Calculated properties

Formula, Space group, System, Functional, Remark, Result
fluorinated monoclinic HfO₂(-111) at a coverage of 18.3 F nm⁻², -, "one impact of a neutral 25 eV Cl atom, perpendicular impact on a slab at 0 K, lateral offsets of 1.14 Å from F lying 1.0 Å above the uppermost host atom and 1.30 Å from Hf lying 0.5 Å below it, depth positive below that atom", r2SCAN molecular dynamics, "one trajectory, not a mean", projectile kinetic energy at 35.4 fs 6.96 eV; projectile kinetic energy at 41.6 fs 5.26 eV; projectile kinetic energy at 74.3 fs 2.95 eV; projectile kinetic energy at 106.4 fs 2.18 eV; projectile kinetic energy at 152.2 fs 1.01 eV; projectile kinetic energy at 211.3 fs 0.73 eV
Ar at the [001] Σ13 (320) symmetric tilt grain boundary in fcc Cu, -, one segregated atom for every 0.69 nm² of boundary, r²SCAN, only its sign was checked against measurements, "Δ(2γ_int) per solute atom in the Rice-Wang model, solute in the as-cleaved position (negative = embrittling) -4.16 eV; ΔW_sep (solute at its as-cleaved surface site) -0.96 J/m^2"
the aqueous oxidation of the In-As bond of In(OH)2(H2O)-AsH2 (a cluster model of InAs) by Br2, -, "3 further explicit waters, etchant at 1 mol/L, multistep oxidation", ωB97M-V/SMD//B3LYP-D4, "this method missed its lab check; rough, as its top isn't a saddle; the metal has fewer neighbors than in many solids, so may react far more easily than its film; the metal may hold too few waters; ωB97M-V's barriers on metals are below measured ones", Gibbs free energy barrier at 25 °C (largest rise from the reactants or any preceding minimum) 4.7 kJ/mol; log10 of the reaction rate per bond in 1/s from the Eyring equation at 25 °C with 1 M etchant 12.0
α-GaN, -, "O–Mn defect pair (O_N–Mn_Ga), most stable geometry for each charge state", DD-r2SCAN, not checked against measurements, "relaxation volume in charge state 0 4.0 Å^3; formation energy sensitivity to equibiaxial tensile strain in the (001) plane for the defect with charge 0, ∂E_form/∂ε -89 meV/%; strain sensitivity of the defect formation energy under [100] uniaxial tensile stress, signed minimum over orientations (q = 0) -32 meV/%; maximum ∂E_form/∂ε over orientations, uniaxial tension along [100] with lateral relaxation, charge state 0 -25 meV/%"
clean Ge(001)-(2×1), -, "reaction S (adatom) + Ge (top layer) → S (top layer) + Ge (adatom) (an adatom's exchange into the top layer), in-plane supercell area 2.56 nm²", rev-vdW-DF2//r2SCAN+rVV10, not checked against measurements, "net energy change on reaction, ΔE 0.24 eV; ΔE_rxn, product at the best site found -0.24 eV"
one Ar atom on free-standing monolayer 1H-WS2 with a vacancy of one W and three of its S neighbours (cut from the upper face), -, at the transition state for passing through, r2SCAN+rVV10, "the defect has reconstructed, with an atom moved to another site", mean in-plane outward displacement of the nearest W atoms from the guest (pore widening) 0.10 Å; maximum atomic displacement in the sheet 1.45 Å; deformation energy E_def of the sheet 2.47 eV; net spin magnetisation 0.00 μ_B
cubic RuAl intermetallic, Pm-3m, "pair of nitrogen interstitials, CsCl prototype, 108-site supercell, pair distance 4.24 Å, 1 common host neighbour, both N coordinated by 2 Al and 4 Ru", RPBE on rescaled r2SCAN geometries, not checked against measurements, binding energy E_b (positive values indicate an attractive interaction) -0.047 eV
TiC, Fm-3m, "F trapped at a vacancy of C, F next to 6 Ti, including the vacancy's formation, F taken from HF with release of H2, removed C referred to the pure element", RPBE on rescaled r2SCAN geometries, not checked against measurements, solution energy without ZPE correction -0.47 eV; dissolution energy with r2SCAN zero-point correction -0.52 eV
O vacancy near the interface of HfO₂/SiO₂ on the Si(110) substrate, -, "0.3 Å into the amorphous SiO2 from interface 2, the first interface of SiO2 with HfO2, at a site bonded to 1 Hf + 1 Si, Fermi level at the VBM of Si, against O2 molecules", HSE06, one site in one model; includes a wider rearrangement of the stack; not checked against measurements, formation energy for a defect charge of +1 4.94 eV
gaseous nitrogen trifluoride (NF3), -, "F atom (bonded to N; one of 3 alike), isolated molecule", CCSD(T) with a fixed core hole on r2SCAN+rVV10 geometries, -, F 1s core-electron binding energy shift (ΔCEBE) relative to F bound to H in an isolated HF molecule 0.63 eV
initially clean Nb(110) after adsorption of 26.1 F atoms per nm², -, "removal of one surface atom as NbF3(g), 0.92 nm² slab cell", rev-vdW-DF2//r2SCAN+rVV10, "not checked against measurements; a rebuilt layer, which a real surface needn't reach; an upper bound", "ΔE_removal at the most favorable site found, with any ligands drawn from the surface 4.78 eV"
H2O2 adsorbed on Ir(111) precovered with 3.1 acac per nm², -, "1.61 nm² cell, acac: acetylacetonate", r2SCAN+rVV10//rev-vdW-DF2, the same calculation in rev-vdW-DF2 missed its lab check on clean surfaces; the layer has a lower arrangement that the search missed; the search may have missed a lower arrangement of the layer; the clean surface's cell may differ in width; it binds differently on the clean surface, shift in adsorption energy vs. the clean surface (positive if weaker) 0.27 eV
amorphous SiO2 with 4.1 F per nm², -, "ligand transfer F* + AlCl3 → Cl* + AlFCl2, which hands Cl to a top Si atom (originally bonded to 3 O and 1 F), 1.45 nm² cell", r2SCAN+rVV10, "not checked against measurements; one patch of a glass that a learned potential made; the surface is metastable, as it has a lower form", "adsorption energy E_ads prior to reaction, with negative values for exothermic adsorption -0.89 eV; energy of the separated products relative to the separated reactants 0.34 eV; reaction energy to the adsorbed products, referenced to the separated reactants, excluding desorption -0.64 eV; product desorption energy 0.99 eV"
"parallel bilayer WGe₂N₄, AbBcBbA BcCaCcB → AbBcBbA CaAbAaC sliding", -, "atomic planes listed from the bottom, A/B/C for anions and a/b/c for cations", r2SCAN+rVV10, this method missed its lab check, shear domain wall width (Frenkel-Kontorova model) 5.89 nm
diffusion of the pair of substitutional Ta and a vacancy on Al sites in bulk θ-CuAl2, -, -, r²SCAN, not checked against measurements, diffusion barrier 1.65 eV
Ru(acac)2(CO)₂* → Ru(acac)(CO)₂* + acac* step on Ru(0001) with 13.2 Al per 100 Å² preadsorbed, -, "1.59 nm² cell, acac: acetylacetonate", rev-vdW-DF2, this method missed its lab check on clean surfaces' barriers; the surface itself rearranges; the search may have missed a lower arrangement of the layer; it binds differently on the clean surface; the clean surface's value is doubtful, difference in gas-referenced transition-state energy between the covered and clean surfaces (covered − clean) -0.34 eV
amorphous Ga2O3, -, "O atom (bonded to 3 Ga; 3.51 Å from the defect) at interstitial H (charge -1; as H on metal; nearest metals Ga at 1.7 Å, Ga at 1.8 Å, Ga at 2.6 Å, Ga at 2.9 Å and Ga at 3.2 Å)", r²SCAN, "not checked against measurements; a learned potential made the glass; usually not the lowest form at this charge; without the cell's charged background, about 0.2 eV higher per unit of positive charge; with the core hole its sign may differ", "O 1s binding energy shift without final-state effects, relative to the O average in the defect-free film -0.59 eV; O 1s BE shift (initial state only, same atom, defective minus pristine) -0.64 eV"
GaAlAs₂ (space group P-4m2) with 12.5% of the Ga atoms replaced by Mg (1.4×10²¹ cm⁻³), -, "ordered-alloy model without spin-orbit coupling, periodic arrangement of neutral dopant atoms, undoped bulk r2SCAN cell dimensions", TASK on r2SCAN geometries, the same calculation in HSE06 missed its lab check, hole optical effective mass along c from the rigid bands of the pristine host at equal carrier density 0.503 m0; optical effective mass perpendicular to the c axis of the undoped host in the rigid-band approximation at the same hole concentration 0.503 m0
InGaZnO4, P2/m, "W on In's site next to interstitial F, Ga and Zn ordered in rows, charge +1, spin 1/2, on the In site with 6 O at a mean 2.19 Å, about Cs symmetry, nucleus: W with 6 O at 1.74 to 2.08 Å, part of the defect and with the most spin", HSE06, "transition-metal guests' couplings missed their lab check; sensitive to the k-mesh; much of the isotropic part may be the PAW potential's error; the PAW potential made test molecules' isotropic parts too large; the orbital term is left out, and may be large; the isotropic part lacks core polarization; in a test radical the isotropic part was over 25% off the all-electron value", ¹⁸³W hyperfine tensor principal value of smallest magnitude -98.1 MHz; ¹⁸³W A-tensor principal component with the second-largest absolute value -109 MHz; tungsten-183 hyperfine interaction tensor eigenvalue of greatest magnitude -206 MHz
"β-Si₃N₄(10-10) (4.5 NH₂/nm², 4.5 NH/nm²)", -, "intact adsorbed AlCl3, θ = 0.76 nm⁻²", r2SCAN on r2SCAN+rVV10 geometries, -, vacuum level with the adsorbate relative to that of the adsorbate-free surface 1.36 eV
the aqueous oxidation of the Si-Si bond of SiH2(OH)-SiH3 (a cluster model of silicon) by H2O2 with NH3, -, "3 further explicit waters, etchant at 1 mol/L, its parts already together, multistep oxidation", B3LYP-D4/C-PCM, this method missed its lab check, ΔG(lower → upper point) at T = 25 °C using the barrier-determining pair from ωB97M-V 53.7 kJ/mol
In_i in amorphous Zr₂Al₂O₇, -, "in the 0 charge state, mean over the most stable site of each cell", r2SCAN+rVV10 on r2SCAN geometries, not checked against measurements; a learned potential made the glass; charge or spin leaves the guest in some cells, solution energy relative to bulk In 2.43 eV; dissolution energy with respect to a free In atom -0.22 eV
cubic Y₂O₃, -, "Si incorporated on the Y sublattice (Si_Y), charge +2, spin 1/2, on the Y site with 6 O at a mean 2.28 Å, about C1 symmetry, nucleus: Si with 4 O at 1.68 to 1.69 Å, part of the defect, 2.97 Å from the atom with the most spin", HSE06, the isotropic part lacks core polarization, isotropic hyperfine constant a(²⁹Si) 2.39 MHz; ²⁹Si dipolar hyperfine coupling T (A∥ = a_iso + 2T) -0.49 MHz
amorphous In-Ga oxide (In:Ga = 1:1), -, "In atom (neighbours O at 2.11, 2.15, 2.17, 2.28 and 2.31 Å; H at 1.77 Å; nearest metal Ga at 3.04 Å; 1.77 Å from the defect) at interstitial H (charge -1; as H on metal; nearest metals In at 1.8 Å, In at 2.1 Å, Ga at 2.7 Å, In at 3.2 Å and Ga at 3.4 Å)", LAK ΔSCF on r2SCAN geometries, "not checked against measurements; a learned potential made the glass; usually not the lowest form at this charge; includes a lasting rearrangement of the glass; without the cell's charged background, about 0.2 eV higher per unit of positive charge", core-electron binding energy shift ΔCEBE of In 3d from the In mean in the defect-free film -0.43 eV
monoclinic ZrO₂, P2₁/c, "Si–F defect pair (Si_Zr–F_O), charge +1, at a 3-fold site of O, C1 symmetry, atom: the defect's F, with 2 Zr, 2 O and 1 Si as neighbours", r²SCAN, -, "highest local vibrational mode (LVM) frequency with only this atom allowed to move 360 cm⁻¹; single-atom vibrational frequency along the axis of intermediate stiffness with all other atoms frozen 338 cm⁻¹; ν̃_E (softest axis, all other atoms fixed) 200 cm⁻¹"
Re adatom on Pd(111), -, -, transition-state theory on PBEsol, "the same calculation in r2SCAN+rVV10 missed its lab check on barriers; functionals disagree on its spin; only a scale, as the barrier is under 3 kT", adatom hop rate per path along the easy diffusion direction at 100 °C 2.9e+11 s⁻¹; adatom hop rate per path along the easy diffusion direction at 250 °C 6e+11 s⁻¹; adatom hop rate per path along the easy diffusion direction at 400 °C 8.9e+11 s⁻¹
alpha-Al₂O₃, R-3c, "Si–Ga defect pair (Si_Al–Ga_Al), charge -1, atom: Si with 6 O at 1.79 to 1.86 Å, part of the defect", r2SCAN ΔSCF, such values missed their lab check; the frozen core may make Si's shifts 10 to 20% too large, "Si 2p core-level shift with respect to Si_Al in the +1 charge state -1.10 eV; initial-state term of ΔE_B(Si 2p) (reference: Si on the Al site, defect charge +1) -1.06 eV; Si 2p XPS shift due to final-state effects (referenced to silicon substituting for aluminum in the +1 charge state) -0.04 eV"
CuAu-I ordered In₀.₅Ga₀.₅As, P-4m2, "Au incorporated on the Ga sublattice (Au_Ga), In and Ga in alternate (001) planes (the real alloy is mostly random), charge 0, atom: As with 1 Ga at 2.43 Å, 1 Au at 2.52 Å and 2 In at 2.64 Å, 2.5 Å from the defect", r2SCAN ΔSCF, "such values missed their lab check; one k-point can split like atoms by about 0.3 eV; less sure, as charge may have moved towards the hole", As 3d core-level shift (CLS) referenced to the ideal bulk crystal -0.10 eV; final-state relaxation contribution to the As 3d BE shift from the perfect-lattice value -0.28 eV
"CH₃CH(CH₃)OH(ads) → CH₃CH(CH₃)O(ads) + H(ads) on C54-TiSi₂(131) (Si/Ti termination, a < b < c)", -, -, harmonic transition-state theory on RPBE//rev-vdW-DF2, -, "log10 of the forward rate constant in s⁻¹ at 200 °C 8.6; log10 of the forward rate constant in s⁻¹ at 300 °C 9.4; log10 of the forward rate constant in s⁻¹ at 400 °C 9.9; log10 k_b (s⁻¹ per site, unit coverages) at 300 °C 3.3; base-10 logarithm of the reactive sticking coefficient at 300 °C -0.9"
a (001) superlattice of perovskite CaTiO3 and CaZrO3, -, "1 and 1 cation planes in turn, stress-free, space group P21", r2SCAN+rVV10, not checked against measurements, largest oxygen shift from the ideal position 0.70 Å
diamond cubic Si, -, "Cr–Zn defect pair (Crᵢ–Zn_Si), charge -1, spin 5/2, about C3v symmetry, nucleus: Si with 4 Si at 2.36 Å, 4.53 Å from the atom with the most spin, mean of 3 alike", r2SCAN on HSE06 geometries, -, net spin within the atom's Voronoi cell 0.009 electrons
MoP, P-6m2, "(0001) surface, WC-type structure, 15.9 Å slab, cut between atomic planes 1.59 Å apart, with P outermost on one side and Mo on the other, reconstructed in a cell of 6.47 × 6.47 Å at 60°, on the side cut with Mo outermost, for the outermost P atom", r²SCAN, -, q_Bader -0.73 e; minimum P-Mo distance 2.386 Å